PBEsol gives TiV3Co8 [P-4m2] a DOS near EF (about ±0.4 eV) of 1.632 states/eV per atom, a spin polarisation near the Fermi level of -7.51 % and a maximum local spin moment of 0.604 Bohr magnetons.
LDA gives monoclinic InBrF [C2/m] a computed electronic band gap of 1.87 eV.
HSE06+D3(BJ) predicts that triclinic In2AlGa3Se6 [P-1] (P-1 ordering, 40% unlike pairs) (remark: doubtful: it includes the strain energy of another functional's geometry) has an energy relative to the ordered Cm structure of 1.887 meV per atom.
r2SCAN gives Zr3Fe2Cu [Cmmm] a first-shell Cu bond distance (max.) of 3.216 Å.
PBEsol gives tetragonal ZrNiZnSi2 [I-4m2] a bulk modulus B of 158 GPa.
TPSS predicts that cubic Sr2Au6Ge [Fm-3m] (remark: doubtful: it includes the strain energy of another functional's geometry) has a ΔHf of -0.43 eV per atom.
optB88-vdW gives WCo12 [Im-3] a DOS near EF (about ±0.4 eV) of 1.368 states/eV per atom, a spin polarisation near the Fermi level of -37.17 % and a maximum local spin moment of 1.299 Bohr magnetons.
PBEsol predicts that Ba3CaCo2O8 [P-3m1] (remark: not the ground state; doubtful: the gap is so narrow that the bands may be inverted) has a direction-averaged hole mass mh (harmonic mean) of 1.839 m_e.
rSCAN gives rock-salt KS (remark: doubtful: it includes the strain energy of another functional's geometry) a ΔE relative to P-62m of 687.2 meV per atom.
EAM (force field) predicts that tetragonal PdCoPt2 [P4/mmm] has a second-order elastic constant C44 of 104.5 GPa, a Poisson's ratio (Voigt–Reuss–Hill average) of 0.371, a longitudinal sound speed in the polycrystalline material of 4.737 km s⁻¹, a polycrystalline shear wave velocity of 2.146 km s⁻¹ and a θD from elastic constants of 299.8 K.
RPA@r2SCAN gives tetragonal Sc2TeSe [P4/mmm] a ΔHf of -1.42 eV per atom.
PBEsol predicts that orthorhombic Mg2ZrCu [Cmcm] has a ΔHf of 0.01 eV per atom.